Computed values

According to GW (G0W0@PBEsol), Au2WS4 (P-42m) (-1.5% uniaxial strain along [110]) has a calculated smallest direct gap of 1.741 eV.
According to DFT (PBEsol), Cu1 In1 O6 Sn2 (No. 25) (ε_[001] = -2.4%, uniaxial) has a longest distance from Sn to its first shell of neighbours of 2.104 Å and a mean transverse strain of 0.395 %.
According to MACE-MPA-0 (machine-learned potential), Mg5CuO6 (Cmmm) (remark: without LO-TO splitting) has a highest zone-center phonon of 507 cm⁻¹.
According to WC, SnO₂ (tin dioxide) (No. 227) (at 1.5 GPa) (remark: doubtful) has a hole mass (harmonic mean over directions) of 3.141 m_e.
According to DFT (PBE), Li2 Na2 Se3 Te1 (No. 156) (at 0.5 GPa) has a volume of 24.0 Å³ per atom.
At the DFT (r2SCAN) level, LaBiAl2O6 (P4/mmm) shows an electron effective mass of 0.44 electron masses.
At the PET-MAD-S 1.6 (machine-learned potential) level, La1 Mg1 O4 Y1 (No. 107) shows a volume of 12.6 Å³ per atom.
At the GFN1-xTB (tight binding) level, omega-phase titanium shows an elastic Debye temperature of 399.9 K. In the lab, Ti (α, A3, P63/mmc) shows a Debye temperature of 415 K.
According to DFT (PBE), Ag3 Bi1 (No. 221) has a density of states within about 0.2 eV of the Fermi level of 0.308 states/eV per atom.
According to r²SCAN+D3(BJ), Bi1 C2 Ta1 (No. 186) (in the unit cell of BiVC₂) has an electron effective mass of 0.44 electron masses.
According to optB86b-vdW, inverse perovskite Ca₃SnO (-1.5% (001) biaxial strain) has an energy relative to the unstrained cell of 4.297 meV/atom and a mean in-plane stress, positive in tension of -2.120 GPa.
At the DFT (PBE) level, HfO2 (Pca21) (-1.5% biaxial strain in the (001) plane) shows a calculated band gap of 4.36 eV. In experiments on unstrained HfO2 (phase not stated), the band gap is 5.5 eV (bulk).
At the PBE+D3 level, O4 Si1 Sn1 (No. 31) (+1% (001) biaxial strain) shows a hole mass (harmonic mean over directions) of 1.770 m_e.
At the DFT (r2SCAN) level, Ge1 Pd2 Si1 (No. 31) shows a volume of 15.5 Å³ per atom.
According to DFT (r2SCAN), O6 Pb2 Ta1 Zr1 (No. 123) (at 4 GPa) has a lattice constant a of 5.781 Å, a lattice constant c of 4.081 Å, a density of 9.531 g/cm³, a mean distance to the nearest neighbour of 2.183 Å, a shortest distance from Ta to its first shell of neighbours of 1.987 Å and a longest distance from Ta to its first shell of neighbours of 2.040 Å.
At the DFT (PBEsol) level, TlNaNiF4 (I4mm) shows a volume of 14.5 Å³ per atom.
According to vdW-DF, In1 N6 Sc5 (No. 12) (remark: doubtful: it includes the strain energy of another functional's geometry) has a formation energy of -1.79 eV per atom.
At the DFT (PBEsol) level, In1 O3 Sc1 (No. 155) shows an elastic constant C33 of 234.8 GPa, an elastic constant C44 of 69.81 GPa, a Poisson's ratio (Hill average) of 0.326, a longitudinal speed of sound in a polycrystal of 6.904 km/s, a transverse speed of sound in a polycrystal of 3.511 km/s and an elastic Debye temperature of 509.4 K.
At the PET-MAD-S 1.6 (machine-learned potential) level, C3 Ta1 Ti2 (No. 71) shows a formation energy of -1.00 eV per atom.
According to DFT (PBEsol), MgPbHfTiO6 (F-43m) has a calculated band gap of 1.79 eV.
At the DFT (PBEsol) level, Ge3 Si2 Sn3 (No. 25) (remark: without LO-TO splitting) shows a highest zone-center phonon of 348 cm⁻¹.
At the DFT (PBEsol) level, tetragonal lanthanum oxyfluoride (ε_[110] = -3.6%, uniaxial) shows a mean transverse strain of 0.935 %.
At the MACE-MPA-0 (machine-learned potential) level, Ag9 Au1 Ge1 In1 (No. 6) (remark: without LO-TO splitting) shows a highest zone-center phonon of 138 cm⁻¹.
At the PET-OMat-S (machine-learned potential) level, Li12 Mo1 N8 Re1 (No. 115) shows an elastic constant C44 of 62.81 GPa, a Poisson's ratio (Hill average) of 0.161, a longitudinal speed of sound in a polycrystal of 6.823 km/s, a transverse speed of sound in a polycrystal of 4.336 km/s and an elastic Debye temperature of 660.9 K.